First-principles data

Cu substituting for Ni at the Σ5 (210)[001] symmetric tilt grain boundary in NiAl with the CsCl structure (1 solute atom per 0.73 nm²) was studied in RPBE (remark: not checked against measurements), where its lowest segregation energy, referenced to a substitutional site in bulk NiAl (negative values favour segregation) equals -0.27 eV.